First-principles data

Formula	Symmetry	Functional	Magnetic moment [Bohr magnetons per atom]
MgMnTe2 (magnesium manganese telluride)	R-3m, no. 166	DFT (r2SCAN)	0.00
AgIn2AsTe2	Cc, no. 9	HSE06+D3	0.00
TiSe2 (titanium selenide)	P-6m2, no. 187	r2SCAN+rVV10	0.00
Ca3Cu2Ge3 (calcium copper germanide)	Cmcm, no. 63	DFT (r2SCAN)	0.00
SrZn2Sb2 (strontium zinc antimonide)	P-3m1, no. 164	vdW-DF-cx	0.00
ordered InSb0.5As0.5	P-4m2, no. 115	HSEsol	0.00
Ti2VGe2 (titanium vanadium germanide)	P4/mbm, no. 127	DFT (r2SCAN)	0.00
Y2ZrO5 (yttrium zirconium oxide)	C2/m, no. 12	DFT (r2SCAN)	0.00